Calculated properties

- Ce2 La1 Rb3 Se6 [C2/m]: r²SCAN+rVV10 average electron effective mass 20.00 m_0
- Ca1 Np1 O6 Sr2 [P2₁/c]: r²SCAN elastic modulus c46 -4.9 GPa
- Sc5Ir4Ga [P4/mmm]: r²SCAN interband ε2 at 0.5 eV 61, interband ε2 at 0.75 eV 56, interband ε2 at 1 eV 58, interband ε2 at 1.25 eV 42, interband ε2 at 1.5 eV 29, interband ε2 at 2 eV 15
- Ru5Rh [Amm2]: r²SCAN D(EF) 0.76 per eV per atom
- Zr2Ru3Si4 [C2/c]: r²SCAN Zr 4d partial density of states at the Fermi level per eV per Zr atom 0.50, Ru 4d partial density of states at the Fermi level per eV per Ru atom 0.43, Si 3p partial density of states at the Fermi level per eV per Si atom 0.086
- K3 Np2 O9 Zn1 [P-3m1]: r²SCAN volume 14.2 A^3/atom
- Cs4SnS4 [P42/nmc], 119Sn Mössbauer spectrum: r²SCAN+rVV10 δIS (Sn, rel. to CaSnO₃ or SnO₂) 1.25 mm/s, quadrupolar splitting for Sn -0.08 mm/s, principal EFG component Vzz at the Sn site 0.96 ×10²¹ V/m², Sn-site field-gradient asymmetry parameter 0.00
- Au14 Cu1 In1 [Amm2]: r²SCAN volume 17.4 A^3/atom
- CaCeY2N4 [P2/m]: r²SCAN shifted to the HSE06 gap zero-frequency electronic refractive index 2.89, optical permittivity ε_opt 8.37, optical constant n at 589 nm 3.48, optical anisotropy Δn in the long-wavelength limit 0.179, refractive-index anisotropy at 589 nm 0.724, direct absorption edge (α = 1 μm⁻¹) 1.32 eV
- KBeP [C2/m]: r²SCAN+SOC spin-splitting energy ΔE (VB) 0.00 meV, valence-band spin-splitting coefficient α 0.00 eV Å, spin-splitting energy ΔE (CB) 0.00 meV, conduction-band spin-splitting coefficient α 0.00 eV Å
- Ca3 Ge8 Ir3 [C2/m], 193Ir Mössbauer spectroscopy: r²SCAN site-averaged isomer shift δIS (rel. to Ir metal) 0.01 mm/s
- Co1 Fe2 Ni5 [Pbam]: r²SCAN mean net atomic charge of Fe from Bader analysis 0.48 e, mean net atomic charge of Co from Bader analysis 0.01 e, mean net atomic charge of Ni from Bader analysis -0.19 e